r2SCAN+U run on La₃PuO₈ in Cmcm finished: volume = 14.8 Å3/atom
r²SCAN run on LaMgCoAl₂ in P4/mmm finished: worst-axis resistivity scaling figure of merit ρ_0 × λ = 105 ×10⁻¹⁶ Ω m²
HSE run on CuInS₂ in R3m finished: theoretical band-gap energy (incl. SOC) = 0.00 eV; vs lab value: CuInS2 (I-42d): band gap 1.55 eV (bulk)
r2SCAN+rVV10 run on C20H30MnN16O4S2 in P-1 finished: rate of change of the band gap with pressure = -42.2 meV/GPa, theoretical band-gap deformation potential dE_g/d ln V = 0.56 eV, theoretical derivative of the smallest direct gap with respect to ln V = 0.55 eV, logarithmic volume derivative of the magnetic moment = -0.02, B = 13.3 GPa
r²SCAN run on La₄RuAu₃ in P4/mmm finished: closest La–Ru contact distance = 3.11 Å, closest La–Au contact distance = 3.23 Å
r²SCAN run on EuAl₂Si₂ in P3̄m1 finished: europium 5d density of states at the Fermi energy per eV per europium atom = 0.20, europium 4f density of states at the Fermi energy per eV per europium atom = 0.98, aluminum 3p density of states at the Fermi energy per eV per aluminum atom = 0.063, silicon 3p density of states at the Fermi energy per eV per silicon atom = 0.11
r²SCAN run on ScHf₄Rh₅ in P4/mmm finished: D(E_F) = 0.83 per eV per atom
HSE run on Rb₂CeCrO₄ in P3̄m1 finished: theoretical minimum direct energy gap = 0.72 eV
r²SCAN run on Ni₂PtSi₂ in P4/mbm finished: imaginary part of the interband dielectric function at 3 eV = 13, imaginary part of the interband dielectric function at 5 eV = 9.2
r²SCAN run on TiIrZn₂ in Pmmn finished: electric field gradient (EFG) V_zz at titanium nuclei = 4.17 ×10²¹ V/m², quadrupole asymmetry parameter for titanium = 0.10, magnitude of the Ti quadrupole coupling constant = 24.9 MHz, highest Ti NQR frequency = 5.33 MHz, electric field gradient (EFG) V_zz at zinc nuclei = -3.10 ×10²¹ V/m², quadrupole asymmetry parameter for zinc = 0.50
r²SCAN run on ThCr2Si2-type ScCo₂Si₂ finished: modulus of rigidity = 106 GPa, tensile modulus = 263 GPa, Poisson coefficient = 0.24, ρ = 5.43 g/cm3, B = 172 GPa, universal anisotropy index (5G_V/G_R + K_V/K_R − 6) = 0.10
r²SCAN run on KHo(CO₃)₂ in C2/c finished: 2p-projected electron count per O site in the occupied bands = 4.8, VBM-referenced center of mass of the occupied O 2p partial DOS = -3.12 eV
r2SCAN+rVV10 run on Cs2LiNbSe4 in Fddd finished: closest Nb–Se contact distance = 2.40 Å, closest Li–Se contact distance = 2.56 Å, closest Cs–Se contact distance = 3.70 Å
r²SCAN run on SrCuSbOSe2 in P21/m finished: closest Sb–O contact distance = 1.95 Å, closest Cu–Se contact distance = 2.48 Å, closest Sr–O contact distance = 2.49 Å
r²SCAN run on Ca₆Sb₂ON in Fm3̄m finished: stiffness coefficient c11 = 115 GPa, stiffness coefficient c12 = 36.5 GPa, stiffness coefficient c44 = 53.0 GPa
r²SCAN run on Cu₃AsSe₄ in P4̄3m finished: bulk elastic modulus = 69 GPa
r²SCAN run on FeV₂S₄ in C2/m finished: 3d-projected electron count per Fe site in the occupied bands = 6.2, normalized first moment of the occupied Fe 3d projected density of states about E_F = -4.38 eV, 3d-projected electron count per V site in the occupied bands = 3.7, normalized first moment of the occupied V 3d projected density of states about E_F = -2.27 eV, 3p-projected electron count per S site in the occupied bands = 4.7, normalized first moment of the occupied S 3p projected density of states about E_F = -4.03 eV
r²SCAN run on NaCd₄As₃ in R3̄m finished: stiffness coefficient c11 = 89.8 GPa, stiffness coefficient c12 = 38.3 GPa, stiffness coefficient c13 = 20.2 GPa, stiffness coefficient c33 = 50.3 GPa, stiffness coefficient c44 = 16.2 GPa, stiffness coefficient c14 = -0.5 GPa
r2SCAN+rVV10 run on Cs3HTe in Pm-3m finished: m*_DOS (electrons) = 0.77 mₑ, effective conduction band density of states (300 K) = 1.7e+19 per cm³, energy separation between the two lowest conduction bands = 0.00 eV, hole mass = 0.95 mₑ, effective hole mass for density of states calculations = 1.3 mₑ, effective density of states in the valence band at 300 K = 3.8e+19 per cm³
r2SCAN+rVV10 run on K₂ReI₂Cl₄ in I4/mmm finished: m*_DOS (electrons) = 7.2 mₑ, effective conduction band density of states (300 K) = 4.8e+20 per cm³, energy offset of the next same-spin conduction band = 0.00 eV, hole mass = 2.4 mₑ, effective hole mass for density of states calculations = 3.4 mₑ, effective density of states in the valence band at 300 K = 1.5e+20 per cm³
r²SCAN run on Ba2MgIrO6 in Fm-3m finished: average iridium spin moment with its induced spin polarisation included = 2.8 μ_B
r²SCAN run on Ba₃Rh₂Sn₄ in C2/m finished: electric field gradient (EFG) V_zz at rhodium nuclei = 4.57 ×10²¹ V/m², quadrupole asymmetry parameter for rhodium = 0.31
r2SCAN+rVV10 shifted to the HSE06 gap run on CsPbDyI₆ in P312 finished: long-wavelength limit of the optical refractive index n_∞ = 2.01, ε_inf = 4.05, optical constant n at 589 nm = 2.11, long-wavelength Δn = 0.041, birefringence (λ = 589 nm) = 0.059, Abbe number = 14
r²SCAN run on Ca₃Au₂In₉ in Immm finished: ħω_p (intraband, unscreened) = 4.10 eV, minimum unscreened ħω_p over polarizations = 3.71 eV, energy of the lowest-lying plasmon = 11.59 eV, negative of the ratio of the real to the imaginary part of the permittivity at 633 nm = 0.32, opaque-surface solar absorptance α_sol = 33 %, luminous transmittance of a 10 nm thick film = 16 %
r²SCAN run on ZrCu₂P₂ in P3̄m1 finished: 4d-projected electron count per Zr site in the occupied bands = 3.1, normalized first moment of the occupied Zr 4d projected density of states about E_F = -3.64 eV, 3d-projected electron count per Cu site in the occupied bands = 9.7, normalized first moment of the occupied Cu 3d projected density of states about E_F = -3.88 eV, 3p-projected electron count per P site in the occupied bands = 4.1, normalized first moment of the occupied P 3p projected density of states about E_F = -4.45 eV
r²SCAN run on Sc3NbN4 in Cmmm finished: average Bader volume of Sc = 8.6 Å³, average Bader volume of Nb = 11.1 Å³, average Bader volume of N = 12.9 Å³
r²SCAN run on VNi₅Rh₂ in Pbam finished: μ_0M = 0.40 T, spin polarization at the Fermi level = -56 %
r²SCAN run on La2RuPt in P4/mmm finished: modulus of rigidity = 22.2 GPa, tensile modulus = 61.8 GPa, Poisson coefficient = 0.39, ρ = 10.2 g/cm3, B = 95.4 GPa, universal anisotropy index (5G_V/G_R + K_V/K_R − 6) = 2.5
r2SCAN shifted to the HSE06 gap run on Cs3PdH5 in P4/mbm finished: long-wavelength limit of the optical refractive index n_∞ = 1.81, ε_inf = 3.29, optical constant n at 589 nm = 1.88, long-wavelength Δn = 0.028, birefringence (λ = 589 nm) = 0.026, Abbe number = 17
r2SCAN+U run on EuCu₃Fe₄O₁₂ in Im3̄ finished: avg. Bader charge (Eu) = 2.07 e, avg. Bader charge (Cu) = 1.28 e, avg. Bader charge (Fe) = 1.93 e, avg. Bader charge (O) = -1.13 e
r²SCAN run on MgZrZnIn in Pmmm finished: electric field gradient (EFG) V_zz at indium nuclei = 14.8 ×10²¹ V/m², quadrupole asymmetry parameter for indium = 0.45, magnitude of the In quadrupole coupling constant = 277 MHz, highest In NQR frequency = 45.4 MHz
r2SCAN+U run on Ba₄FeIr₂O₁₀ in Cmc2₁ finished: local magnetic moment on Fe = 3.73 μ_B